First-principles data

r²SCAN gives an ultrathin sheet of SnSTe (remark: doubtful) an electron work function of 5.63 eV.